Ti4FeRh (101) surface (P4/mmm, tetragonal), 5.7 Å film
functional: BEEF-vdW
work function: 3.38 eV

CoPd2Ge5Sb3 (P1, triclinic)
functional: r2SCAN+rVV10
DOS within ~0.4 eV of EF: 0.355 states/eV per atom

Hg3STe2 (100) surface (Imm2, orthorhombic), 11.2 Å film
functional: vdW-DF-cx
valence band maximum below the vacuum level: 5.14 eV

Se8Te3O (C2, monoclinic)
functional: rev-vdW-DF2
formation energy from the elements: -0.01 eV/atom